DFT results

1. RbLiTl2O4 (R3m): r2SCAN average volume per atom 14.9 Å³ per atom
2. ScMg2 (I4/mmm): r2SCAN average volume per atom 22.9 Å³ per atom
3. CaGeCl4 (P2/c): vdW-DF-cx average volume per atom 26.3 Å³ per atom
4. LaPdGe (I41md): r2SCAN average volume per atom 23.2 Å³ per atom
5. NiPdBi2 (Pmma): r2SCAN average volume per atom 21.0 Å³ per atom
6. NaHf4Tc3Pd2 (P4/mmm): r2SCAN average volume per atom 17.7 Å³ per atom
7. lithium magnesium germanate (Pc): r2SCAN average volume per atom 10.8 Å³ per atom
8. TiIr2Be2 (I4/mmm): r2SCAN average volume per atom 12.4 Å³ per atom
9. 211 MAX phase Ta2AlC: r2SCAN average volume per atom 14.3 Å³ per atom
10. magnesium hexafluorosilicate (R-3): r2SCAN average volume per atom 11.2 Å³ per atom
11. thallium calcium bromide (Cmcm): r²SCAN+rVV10 average volume per atom 31.7 Å³ per atom
12. Cu2Cd Laves phase (P63/mmc): r2SCAN average volume per atom 14.3 Å³ per atom
13. CaLa2Ir2 (Cmmm): r²SCAN+rVV10 average volume per atom 27.2 Å³ per atom
14. V3W2Si3 (P63/mcm): r2SCAN average volume per atom 14.4 Å³ per atom
15. CuScSe2 (P3m1): r2SCAN average volume per atom 20.9 Å³ per atom
16. K2Cu9S6 (Pmm2): r2SCAN average volume per atom 18.1 Å³ per atom